{"formula": "trigonal Be3PbS3Se", "sg": "P3m1", "xc": "HSE06 hybrid DFT", "computed bandgap [eV]": 0.69}
{"formula": "rhombohedral ordered AlP0.6Sb0.4", "sg": "R3m", "xc": "optB88-vdW", "computed bandgap [eV]": 0.60}
{"formula": "tetragonal TlInSeCl6", "sg": "I-4", "case": "-2.4% [001] uniaxial strain, lateral dimensions fixed", "xc": "evGW@r2SCAN", "computed bandgap [eV]": 4.02}
{"formula": "MgHg3S2Se2", "sg": "R3m", "case": "on the lattice of MgCd3S2Se2", "xc": "HSE06 hybrid DFT", "computed bandgap [eV]": 0.47}
{"formula": "tetragonal barium lanthanum niobium oxide Ba2LaNbO6", "sg": "I4/m", "case": "uniaxial strain ε = -1.6% along [100]", "xc": "r2SCAN+rVV10", "computed bandgap [eV]": 3.57}
{"formula": "triclinic CaGe2O5", "sg": "P-1", "xc": "DFT (PBEsol)", "computed bandgap [eV]": 2.69}
{"formula": "cubic intermetallic PtAg", "sg": "Pm-3m", "xc": "HSE06 hybrid DFT", "computed bandgap [eV]": 0.00}
{"formula": "trigonal strontium zinc cadmium fluoride SrZnCdF6", "sg": "P312", "xc": "HSE06 hybrid DFT", "computed bandgap [eV]": 6.50}
{"formula": "cubic intermetallic V6IrAl", "sg": "Pm-3", "xc": "HSE12", "computed bandgap [eV]": 0.00}
{"formula": "trigonal LiBiF6 (lithium hexafluorobismuthate)", "sg": "P312", "xc": "HISS", "computed bandgap [eV]": 6.59}
{"formula": "tetragonal ordered Ba0.5Ca0.5Te", "sg": "P4/mmm", "xc": "HSE06 hybrid DFT", "computed bandgap [eV]": 2.32}
{"formula": "cubic intermetallic Ca2AuBi", "sg": "Fm-3m", "case": "-2.25% biaxial (001) strain at constant perpendicular cell length", "xc": "r2SCAN meta-GGA", "computed bandgap [eV]": 0.17}
{"formula": "hexagonal intermetallic YCuIn", "sg": "P63/mmc", "xc": "vdW-DF-C09", "computed bandgap [eV]": 0.00}
{"formula": "monoclinic HgIn2Se2Te2", "sg": "C2", "xc": "GW (G₀W₀@HSE06)", "computed bandgap [eV]": 1.45}
{"formula": "monoclinic ordered K0.5Na0.5GeH3", "sg": "Pm", "xc": "HSE06 hybrid DFT", "computed bandgap [eV]": 2.95}
{"formula": "cubic intermetallic CoRu7", "sg": "Fm-3m", "xc": "HISS", "computed bandgap [eV]": 0.00}